Simulation summary

Formula, Functional, Remark, E(substitutional As) − E(most stable As state there) [eV], Energy of the As–vacancy pair on the Cu lattice sites above the As ground-state configuration there [eV], Excess energy of interstitial or interstitialcy As over the most favorable As state there [eV]
As grain-boundary diffusion in fcc Cu along the Σ5 (210)[001] symmetric tilt boundary, DFT-PBEsol, the same calculation in r2SCAN missed its lab check, 0.00, 0.43, 0.32